| Crystal | Space group | Method | Elastic stiffness constant C<sub>33</sub> [GPa] | Elastic stiffness constant C<sub>44</sub> [GPa] | Hill-averaged Poisson ratio | Longitudinal wave velocity of the polycrystalline aggregate [km/s] | Shear sound speed (polycrystalline) [km/s] | Debye temperature from elastic constants [K] |
|---|---|---|---|---|---|---|---|---|
| tetragonal Sc<sub>4</sub>Sb<sub>2</sub>PTe | P4/mmm | HSE06 | 178.0 | 36.71 | 0.244 | 5.290 | 3.078 | 354.7 |